First-principles data

crystal & system & functional & remark & a$_{iso}$ (1H, atom with the most spin, q = 0) [MHz] \\
\hline
interface-adjacent H interstitial in the HfO$_2$/GaN(0001) heterostructure & GaN side of interface 2, 5.1 Å in, N face (000$\bar{1}$) against HfO$_2$, bonds to 1 N when q = +1, to 3 Ga when q = -1 & HSE06 & one site in one model; this method missed its lab check & 1171.5 \\